lattice diffusion of Zn in fcc Cu was studied in GGA-PBEsol (remark: the same calculation in r2SCAN missed its lab check), where its E_m(Zn_Cu–V_Cu) equals 0.82 eV.